CaCdPH (space group P63mc)
functional: PBEsol
CBM effective mass: 0.44 m₀

Sc2In3Al2N7 (space group I4mm)
functional: r2SCAN
CBM effective mass: 0.30 m₀

Ca3Sn2O7 (space group I4/mmm)
functional: r2SCAN
CBM effective mass: 0.35 m₀

BiInNa₂I₆ (space group #146), -0.5% (0001) biaxial strain
functional: mBEEF
CBM effective mass: 0.82 m₀

KLaSn2O6 (space group P4/mmm), +2.4% uniaxial strain along [100], other dimensions held
functional: r2SCAN
CBM effective mass: 0.22 m₀

calcium difluoride (space group #225), under uniaxial strain of -0.5% in the [111] direction
functional: TASK
CBM effective mass: 2.22 m₀

cubic double perovskite lead scandium tantalum oxide
functional: TASK
CBM effective mass: 0.32 m₀

Al₃In₄P₅As₂ (space group #160)
functional: r2SCAN
CBM effective mass: 0.12 m₀